Computed values

In-Ga-Zn oxide (amorphous, 3:2:1 metal atomic ratio), H atom (neighbours Ga at 1.64 Å (which has 3 O), Zn at 1.89 Å (4 O); nearest O at 2.64 and 2.66 Å) at an O vacancy holding one H (charge +1; as H on metal; the missing O was bonded to 1 Ga and 3 Zn; nearest metals Ga at 1.8 Å, Zn at 2.1 Å, Zn at 2.4 Å, Zn at 2.5 Å and In at 3.2 Å)
functional: DFT (r2SCAN)
remark: such values missed their lab check, which had only other elements; a learned potential made the glass
C_Q(²H): 0.066 MHz
asymmetry parameter η of the electric field gradient tensor: 0.27